compound  symmetry  method  B_0 [GPa]
LaHf2Zr  Pmm2  DFT (PBE)  65